DFT results

| Formula | Space group | Case | Functional | Remark | Defect formation enthalpy ΔH$_f$ [eV] |
|---|---|---|---|---|---|
| Ta$_2$NbWS$_8$ | P3m1, #156 | V$_\text{W}^{×}$ defect, vs. pure elements, 48 atoms/cell | HSE06 | doubtful: it includes the strain energy of another functional's geometry | 6.65 |